Task: estimate the DD-RSH-CAM result for H in an interstitial position (H<sub>i</sub>) in cubic cadmium monosulfide (space group F-43m, no. 216).
Answer: distance from the H atom to its nearest neighbour, S (charge +1) 1.34 Å and distance from the H atom to its nearest neighbour, Cd (charge -1) 2.08 Å